When RhTa (P4/mmm, tetragonal) is calculated with PET-MAD-S 1.6 (machine-learned potential), the incompressibility is 215 GPa.

When FeTe5 (C2/m) is calculated with PBEsol+SOC, the density of states within about 0.4 eV of the Fermi energy is 0.769 states/eV per atom, the max. atomic spin moment ms is 2.199 Bohr magnetons and the largest single-atom μ_orb (magnitude) is 0.140 Bohr magnetons.

When B1 CdO (-1.6% biaxial strain in the (001) plane) is calculated with LAK, the computed Eg^dir is 1.344 eV. Experiment gives CdO (Fm-3m) a smallest direct gap of 2.26 eV (polycrystal, optical, degenerate n-type, annealed at 900 C, Burstein-shifted, photocurrent spectroscopy).

When SnAuNi₂ (Cmcm, orthorhombic) is calculated with GGA-PBEsol, the formation energy from the elements is -0.15 eV/atom.